Calculated properties

At the r2SCAN on r2SCAN+rVV10 geometries level, a surface Mo atom (bonded to 2 O and 10 Mo, and to O and C of the adsorbate; 1.0 Å below the adsorbate-free surface's top heavy atom) beside intact adsorbed W(CO)6 on (110) surface of molybdenum with a 2×1 superstructure of oxygen in threefold hollows at half-monolayer coverage (adsorbed at a surface density of 0.89 × 10¹⁴ per cm²) (remark: at best metastable, as a reacted form is lower) shows a Bader charge on Mo in the ground state of 0.83 e and a final-state Bader charge of Mo, including the core-hole charge of 0.37 e.